First-principles data

Crystal & Space group & System & Theory & Remark & Result \\
\hline
Mg2Mn2SiGe & Imma & - & rev-vdW-DF2 & not the ground state & near-Fermi-level density of states (DOS, window half-width ≈ 0.4 eV) 0.562 states/eV per atom; spin polarization near the Fermi level -10.45 %; max. atomic spin moment ms 1.898 Bohr magnetons; E_mix (ref. MgMnSi and MgMnGe, both P4/nmm) 2.629 meV per atom \\
Nb₂Mn & #139 & - & r2SCAN & without LO-TO splitting & top zone-centre optical mode 269 1/cm \\
Zr3BN & R32 & - & MS-B86bl & doubtful: it includes the strain energy of another functional's geometry & formation energy -0.91 eV atom⁻¹ \\
Be2Hg2STe3 & Pmm2 & - & AM05 & doubtful: the gap is so narrow that the bands may be inverted & direction-averaged hole mass mh (harmonic mean) 0.090 m₀ \\
Cu8Ga & I4/mmm & - & r2SCAN & - & volume 11.8 Å³ per atom \\
Ag₄Co & #87 & - & HSE06 & - & volume 17.0 Å³ per atom \\
Ti₂Pt₂GeSi & #115 & -1.2% (001) biaxial strain & HSE06 & - & calculated bandgap 1.61 eV \\
Ca₃As₂P & #189 & uniaxial [0001] strain of +0.75% & SevenNet-0 (machine-learned potential) & without LO-TO splitting & top zone-centre optical mode 383 1/cm \\